[DFT-LDA] NiAs-type BiPt, neutral native Bi interstitial, 32 atoms/cell: DOS near EF (about ±0.4 eV) = 0.481 states/eV per atom
[DFT (PBE)] CaCl2-type VO2, neutral vacant vanadium site, 24 atoms/cell: DOS near EF (about ±0.4 eV) = 0.308 states/eV per atom, spin polarization around the Fermi energy = 63.51 %, net spin magnetic moment per cell = 2.996 μB, maximum local spin moment = 0.972 μB
[MS2] RuIr [C2/m, #12]: DOS near EF (about ±0.4 eV) = 0.909 states/eV per atom
[DFT (PBE)] MoN [P63/mmc, #194], vanadium substitutional on Mo (site 1 of 2), 1-in-16 replacement: DOS near EF (about ±0.4 eV) = 0.409 states/eV per atom
[DFT (PBEsol)] TaSiC2 [P3m1, #156], In substitutional on Ta (site 2 of 4), 8.33% In doping: DOS near EF (about ±0.4 eV) = 0.236 states/eV per atom
[r2SCAN meta-GGA] ordered IrIn1.25Ga0.75 [P-43m, #215], Ge substitutional on Ga, 1-in-6 replacement: DOS near EF (about ±0.4 eV) = 0.439 states/eV per atom
[DFT (PBEsol)] NiPdGe2 (100) surface [Pmn21, #31], film thickness 3.6 Å: DOS near EF (about ±0.4 eV) = 0.643 states/eV per atom
[rSCAN] NiSi2 [Fm-3m, #225], neutral native Si interstitial, 24 atoms/cell: DOS near EF (about ±0.4 eV) = 0.302 states/eV per atom